Bi_4/(2×1)-O/Mo(110) (θ_O = 0.5 ML, O at 3-fold hollow sites) (lowest-energy structure found, unreacted with the surface) was studied in r2SCAN+rVV10 (remark: this method missed its lab check; a larger cell may hold a lower, longer shape; the flat form isn't level), where its Eb = [n E_adatom/slab − E_cluster/slab − (n − 1) E_slab]/n equals -0.16 eV, its adatom detachment energy (one atom, final state an isolated adatom) equals -0.48 eV, its binding energy per atom relative to free atoms (positive = bound) equals 2.76 eV and its energy cost of dividing into two surface-bound clusters with 2 and 2 atoms equals -0.51 eV.
2H-MoS2 (P63/mmc) substitutionally doped with nitrogen to 7.7×10²⁰ cm⁻³ (2.08% of the sulfur sites) (bulk layered material, ordered neutral dopants, lattice constants fixed at pristine r2SCAN+rVV10 values, SOC neglected) was studied in HSE06 on r2SCAN+rVV10 geometries (remark: not checked against measurements; its carriers are neither clearly free nor bound; the valence band edge is ill-defined), where its change in energy with doping of the lowest level arising from valence band edge splitting equals -0.615 eV, its lowest-sublevel spectral weight of the split valence band edge Ev equals 19 %, its dopant-induced energy shift of the second-lowest-lying state split from the valence-band edge equals 0.264 eV and its SW of the 2nd-lowest VBM sublevel equals 77 %.
Pd migration by the vacancy mechanism in NbAl3 (I4/mmm) (on Al's site, paired with a vacancy of Al) was studied in r2SCAN meta-GGA, where its net atomic charge of Pd from Bader analysis, lowest-energy state equals -2.08 e, its magnetic moment of the palladium atom in the minimum-energy configuration equals 0 Bohr magnetons, its defect relaxation volume in the ground state equals -1.0 Å^3, its nearest palladium-aluminum separation in the lowest-energy state equals 2.64 Å and its nearest palladium-niobium separation in the lowest-energy state equals 2.94 Å.
substitutional indium (In_Al) near the interface in an amorphous Al2O3-on-InGaZn4O7 stack, both layers amorphous (z = 0.9 Å into a-Al2O3 (z = 0 at interface 2), bonding neighbors: 5 O) was studied in r2SCAN meta-GGA (remark: one site in one model; shallow levels aren't counted), where its Fermi-level-independent charge state in the band gap of amorphous InGaZn4O7 equals 0.00 e.
The band of the torsion of OH bonded to Si (one mode per cell) at the reacting site before the step Hf-O-H* + SiCl4 → Hf-O-SiCl3* + HCl (earlier: HfCl4 binds at O-H and loses Cl as HCl, then H2O replaces the grafted group's Cl with OH, releasing HCl (three times)) on OH-terminated α-cristobalite SiO2(101) with 4.9 single Si-OH groups per nm² (slab model with a cell area of 1.6 nm²) was studied in rev-vdW-DF2 (remark: not checked against measurements), where its infrared intensity I⊥ (per cell, field perpendicular to the surface plane) equals 25 km/mol.
Within HSE06 hybrid DFT, the complex formed by La incorporated on the Zr sublattice and H at an interstitial site (La_Zr–H_i) in zircon (ZrSiO4) (most stable configuration of each charge state) (remark: the pair may not be bound; not checked against measurements) is found to have a charge-state -2 relaxation volume, Fermi level pinned to the valence band edge of 20.7 Å^3, a relaxation volume for q = -2, EF at the CBM of 11.9 Å^3, a gradient of formation energy against tensile biaxial strain, (001) plane, charge -2, p-type limit (EF at VBM) of -344 meV/%, a rate of change of the formation energy with uniaxial-stress tensile strain along [100], q = -2, Fermi energy at the valence band edge, lowest value over orientations of -179 meV/% and a max. dE_f/dε over orientations (uniaxial stress ∥ [100], tensile ε > 0, q = -2, EF = E_VBM) of -150 meV/%.
Within HSE06 hybrid DFT, the complex formed by Al incorporated on the Hf sublattice and Sc incorporated on the Hf sublattice (AlHf–ScHf) in ordered Hf0.5Zr0.5O2 (Pc) (polar orthorhombic phase, Hf and Zr in alternate (001) planes, charge -1, spin 1/2, about C1 symmetry, nucleus: Zr with 7 O at 2.02 to 2.33 Å, 2.33 Å from the atom with the most spin) (remark: this charge is never the stable one; the isotropic part is numerically unsure by about 3 MHz; the isotropic part lacks core polarization) is found to have an isotropic hyperfine parameter a for zirconium-91 of 5.10 MHz.
the SiH3(NiPr2) adsorption complex on Si0.5Ge0.5(100)-(2x1) at an chlorine coverage of one atom per dimer atom (coverage 0.82 per nm², reacted: split into SiC6H16NCl (with Cl from the surface, unbound) and H (on Ge), 1 Si-H bond opened) was studied in ωB97M-V//r2SCAN+rVV10 (remark: not checked against measurements; one random arrangement of the alloy; other products may be lower), where its energy of reactive adsorption from the gas phase, negative for exothermic adsorption equals -1.14 eV.
interstitial C at the asymmetric 35.4° grain boundary (1 -4 1)/(-11 -4 5) (Σ27) in fcc Ir (site ranked 2 of 148 from the most stable by a learned potential, 1.06 solute atoms per nm²) was studied in RPBE (remark: not checked against measurements), where its segregation energy relative to the most stable bulk Ir site (negative = bound) equals -2.21 eV.
[Y(C3H2O4)(OH)(H2O)4] in aqueous solution (pentagonal bipyramidal, singlet, ligand bound by 2 carboxyl O; ligand, in any protonation state: malonate) was studied in B3LYP-D4/C-PCM with no outer waters, where its Y–O(carboxyl) bond length equals 2.297 Å, its Y–OOH distance equals 2.106 Å, its minimum Y–O(H2O) bond distance equals 2.431 Å and its maximum Y–O(water) bond length equals 2.461 Å.
Within r2SCAN with semicore states, a Zn atom (bonded to 4 O at 1.93 to 2.00 Å) in amorphous In-Zn-O with In:Zn = 1:3 (quenched structure 7, no defects) (remark: such values missed their lab check; a learned potential made the glass) is found to have a C_Q(⁶⁷Zn) of 17.8 MHz.
the aqueous cleavage of the Si-O bond of Si(CH2CH2CF3)(CH3)2-OSiH3 (a cluster model of a silylated oxide or low-k film) by HF2⁻ (3 further explicit waters, etchant at 1 mol/L, associative path) was studied in ωB97M-V/C-PCM//B3LYP-D4 (remark: this method missed its lab check), where its Δ‡G at 25 °C (greatest increase from the reactants or any preceding local minimum) equals 90.1 kJ/mol and its log₁₀(k_TST/s⁻¹) per bond (25 °C, [etchant] = 1 M) equals -3.0.
Within r2SCAN meta-GGA, an O atom (of a hydroxyl; neighbours Zn at 2.14 Å (which has 4 O), In at 2.22 Å (6 O), Zn at 2.23 Å (5 O); H at 0.965 Å; 0.97 Å from the defect) at interstitial H (charge -1; as a hydroxyl; nearest metals Ga at 2.6 Å, In at 2.7 Å, In at 2.7 Å, Zn at 2.8 Å and Zn at 2.8 Å) in a-In–Ga–Zn–O with cation ratio In:Ga:Zn = 3:1:2 (remark: such values missed their lab check; a learned potential made the glass; metals trap two of the electrons, and in HSE06 such forms are almost never as stable as charge +1; includes a lasting rearrangement of the glass) is found to have a ¹⁷O quadrupole coupling constant (C_Q) of -6.39 MHz and a quadrupole asymmetry parameter η of 0.29.
S adsorbed on clean Nb(110), coverage 6.5 nm⁻² (in-plane supercell area: 0.92 nm2) was studied in RPBE//r2SCAN+rVV10 (remark: r2SCAN+rVV10 missed its lab check on level shifts), where its work function (WF) equals 5.09 eV and its shift in work function (ΔΦ) caused by the surface modification equals 0.71 eV.
Sb migration by the vacancy mechanism in CoSi2 (Fm-3m) (on Si's site, paired with a vacancy of Si) was studied in RPBE on r2SCAN geometries (remark: not checked against measurements), where its solute–vacancy binding energy (positive = attractive) equals 0.34 eV.
Within harmonic transition-state theory on optB88-vdW//rev-vdW-DF2, the reaction Ru(PhEt)(chd)* → Ru(PhEt)* + chd* on Ru(10-15) precovered with 5.9 CO per nm² (1.69 nm² cell, PhEt: ethylbenzene, chd: 1,3-cyclohexadiene) (remark: the same calculation in rev-vdW-DF2 missed its lab check on clean surfaces' barriers; a bond is so stretched that an adsorbate may be little more than its pieces; an adsorbate's ring lies on the surface, and has nearly left its metal; the barrier may be far too high, as the path may not begin at the reactant's lowest pose; the barrier may be far too high, as the top wasn't joined to the reactant; no saddle, as the path falls straight to the products; may be too fast, as any rise to the separated fragments isn't counted) is found to have a lg(k_fwd/s⁻¹) at 200 °C of 7.7, a lg(k_fwd/s⁻¹) at 300 °C of 8.7 and a lg(k_fwd/s⁻¹) at 400 °C of 9.4.